DFT results

r2SCAN gives AgIn6Sn (P-1) a N_4d(EF) of Ag in states/(eV·Ag atom) of 0.049, a N_5s(EF) of In in states/(eV·In atom) of 0.10, a N_5p(EF) of In in states/(eV·In atom) of 0.35, a N_5s(EF) of Sn in states/(eV·Sn atom) of 0.064 and a N_5p(EF) of Sn in states/(eV·Sn atom) of 0.35. r2SCAN gives Ir3NiB3 (R-3, no. 148) an elastic modulus c15 of 39.2 GPa. r2SCAN predicts that IrNdP (I4_1md, no. 109) has an Im ε_inter at ħω = 0.5 eV of 44, an Im ε_inter at ħω = 0.75 eV of 20, an Im ε_inter at ħω = 1 eV of 25, an Im ε_inter at ħω = 1.25 eV of 23, an Im ε_inter at ħω = 1.5 eV of 20 and an Im ε_inter at ħω = 2 eV of 17. r2SCAN predicts that Ni4MgCa2Ge3 (P-4m2, no. 115) has a N_3d(EF) of Ca in states/(eV·Ca atom) of 0.40, a N_3d(EF) of Ni in states/(eV·Ni atom) of 0.67, a N_4s(EF) of Ge in states/(eV·Ge atom) of 0.040 and a N_4p(EF) of Ge in states/(eV·Ge atom) of 0.59. r2SCAN predicts that NiPt4Al (Cmmm) has a ρλ along the worst axis of 14.9 ×10⁻¹⁶ Ω m² and a transport spin polarization Pt of 36 %. r2SCAN predicts that MnFe2Ge (F-43m, no. 216) has a real part of the dielectric function at 633 nm of 0.61 and an ε2 at 633 nm of 18. r2SCAN gives Au3Sb (Cmcm, no. 63) an E_form of 0.1 eV/atom. r2SCAN gives CoFeTa (Imma, no. 74) a hyperbolic bandwidth of 0.00 eV and a ⟨ε2^inter⟩ (800–2500 nm) of 53.